{"compound": "F6Fr3Lu", "space_group": "I4/m, no. 87", "method": "r2SCAN shifted to the HSE06 gap + SOC", "long-wavelength refractive index": 1.52, "optical dielectric constant": 2.30, "optical constant n at 589 nm": 1.53, "long-wavelength refractive-index anisotropy": 0.001, "birefringence (λ = 589 nm)": 0.001, "Abbe number Vd": 86}